At the TM level, Ga3NiSc3Si2 (P31m) shows a D(E) averaged from about 0.4 eV below to about 0.4 eV above E_F of 0.432 states/eV per atom.
According to GW (G0W0 from r2SCAN), the (100) surface of MgC2 (P42/mnm) (7.8 Å film) has a theoretical minimum direct band gap of 5.691 eV.
At the TM level, Se2TaTe2W (P3m1) shows a D(E) averaged from about 0.4 eV below to about 0.4 eV above E_F of 0.415 states/eV per atom.
According to PBEsol, an Al-on-In substitution in InNZr2 (P63/mmc) (sublattice concentration 1/8) has a ΔE_sub of 0.1 eV.
According to r2SCAN, Te substituting for S (site 2 of 5) in KB3S5 (P1) (1 in 20) has a theoretical maximum bandgap in the neighbourhood of the Fermi energy of 2.360 eV and a theoretical energy of the lowest unoccupied state relative to the highest occupied state of 2.360 eV.
At the r2SCAN level, rubidium manganese trichloride (P4/mbm) (remark: not the ground state) shows a volumetric mass density of 3.180 g cm⁻³, a ⟨d_NN⟩ of 2.731 Å, a lattice constant a of 7.143 Å, a unit-cell edge length c of 5.052 Å and a mean separation ⟨d⟩ between rubidium and its 8 closest neighbors of 3.563 Å. When RbMnCl3 (hexagonal, P63/mmc) is measured, the density is 3.11 g/cm³ (single crystal).
According to LMBJ, N substituting for O (next to 2 Ca and 4 Sr) in SrCaO2 (P4/mmm) (1 in 16) has a theoretical maximum bandgap in the neighbourhood of the Fermi energy of 2.923 eV and a theoretical energy of the lowest unoccupied state relative to the highest occupied state of 0.000 eV.
According to rev-vdW-DF2, the (010) surface of CaPtAl (Pbcm) (7.5 Å film) (remark: doubtful: it includes the strain energy of another functional's geometry) has a surface energy σ of 1.4 J m-2.
At the PBEsol level, Cr7V (100) (I4/mmm) (4.0 Å thick film) shows a theoretical bandgap energy of 0.0 eV.
At the HSE06 level, CNNb2 (11-20) (P-6m2) (4.5 Å thick film) shows a D(E) averaged from about 0.2 eV below to about 0.2 eV above E_F of 0.475 states/eV per atom.
According to MS-B86bl, a neutral Al-on-Mn antisite defect in AlCr3Mn2S8 (R-3m) (28-atom simulation cell, with respect to the elemental phases) (remark: doubtful: it includes the strain energy of another functional's geometry) has a defect formation energy of 0.1 eV.
According to r2SCAN, the (11-20) surface of BaCuTeO6 (P312) (5.1 Å film) has a theoretical bandgap energy of 0.0 eV.
According to HLE17, scheelite-type barium molybdate has a theoretical maximum bandgap in the neighbourhood of the Fermi energy of 4.245 eV and a theoretical energy of the lowest unoccupied state relative to the highest occupied state of 4.245 eV. In the lab, it shows an optical gap of 4.47 eV (scheelite, powder, ball-milled 30 min at 850 rpm, crystallite size 27 nm, UV-Vis absorption).
At the revTPSS level, a Na-on-Si substitution (site 2 of 2) in palladium silicide (P31m) (sublattice concentration 1/9) shows a D(E) averaged from about 0.4 eV below to about 0.4 eV above E_F of 0.303 states/eV per atom.
According to MS2, a Hf-on-Al substitution in gahnite (zinc aluminate) (sublattice concentration 1/16) has a theoretical maximum bandgap in the neighbourhood of the Fermi energy of 4.013 eV and a theoretical energy of the lowest unoccupied state relative to the highest occupied state of 0.000 eV.
According to PBEsol, CuF6Rh (R-3) has a maximum spin magnetic moment on a single atom of 0.746 μB.